crystal & symmetry & system & functional & remark & conduction-band effective mass [m_0] \\
\hline
LiAgGe$_2$ & No. 187 & - & HSE12 & - & 0.44 \\
MgHgZnTe$_3$ & No. 44 & +5.4% shear strain between [010] and [001] & TPSS & - & 0.08 \\
In2Tl2Al3P7 & R3m & - & DFT (r2SCAN) & - & 0.08 \\
bismuth sodium titanate (NaBiTi$_2$O$_6$) & No. 146 & +2.4% biaxial strain in the (0001) plane, other dimensions held & DFT (LDA) & - & 0.95 \\
SrClI & C2/m & on the lattice of CaClI & r2SCAN+D3(BJ) & - & 0.62 \\
Mg$_2$AuInS$_4$ & No. 121 & +2% biaxial strain in the (001) plane & DFT (r2SCAN) & - & 0.20 \\
osmium(VIII) oxide (OsO$_4$) & No. 121 & at 2 GPa & rSCAN & - & 1.78 \\
Cu2MnZrS4 & Fmm2 & - & hybrid DFT (HSE06) & - & 0.65 \\
Cd$_6$S$_5$Se & No. 160 & at 2 GPa & DFT (PBEsol) & - & 0.10 \\
Ta2O5 & C2/m & +1.6% uniaxial strain along [001] & DFT (r2SCAN) & doubtful: it relaxed to a cell whose proportions differ from the given one's by over 8% & 0.76 \\
carbon dioxide (CO$_2$) & No. 205 & at 8 GPa & r2SCAN+D3(BJ) & doubtful & 1.43 \\
CdSr$_2$O$_3$ & No. 12 & - & DFT (r2SCAN) & - & 0.32 \\
LiHg$_2$InSe$_2$S$_2$ & No. 81 & +1% biaxial strain in the (001) plane & rSCAN & - & 0.14 \\
Ga$_3$AlN$_4$ & No. 8 & - & LAK & - & 0.23 \\
C$_{20}$H$_{17}$ClN$_2$O$_4$ & No. 1 & at 3 GPa & rVV10 & doubtful & 5.15 \\
WMo$_3$S$_2$Te$_6$ & No. 44 & +1.5% biaxial strain in the (010) plane & rev-vdW-DF2 & - & 0.63 \\
C$_2$H$_4$O$_2$SSe & No. 7 & at 6 GPa & rVV10 & - & 0.79 \\
IrPTe & P21/c & - & mBEEF & - & 0.69 \\
Mg2AgAlTe4 & I-42m & - & DFT (LDA) & - & 0.13 \\
In$_4$Ga$_2$Se$_5$S & No. 156 & +2.4% uniaxial strain along [1-100] & r2SCAN+D3(BJ) & - & 0.13 \\
YNaGe$_2$S$_4$ & No. 10 & - & SCAN+rVV10 & doubtful & 0.60 \\
BWO (Bi$_2$WO$_6$) & No. 12 & -2% biaxial strain in the (100) plane & DFT (r2SCAN) & - & 2.02 \\
C$_8$H$_{12}$S$_4$ & No. 2 & at 1.5 GPa & r2SCAN+D4 & doubtful & 2.06 \\
Ca$_2$CdPSb & No. 36 & +1% uniaxial strain along [100], other dimensions held & DFT (PBEsol) & doubtful & 0.16 \\